PBEsol on HSE06 geometries run on bixbyite In2O3 [Ia-3], Rh on In's site, charge +2, spin 1, on the In site with 6 O at a mean 2.18 Å, about Ci symmetry, nucleus: In with 6 O at 2.10 to 2.45 Å, 3.39 Å from the atom with the most spin, mean of 2 alike finished: ¹¹⁵In nuclear quadrupole coupling constant = 231 MHz, integrated spin magnetization in the atom's Voronoi volume = 0.010 electrons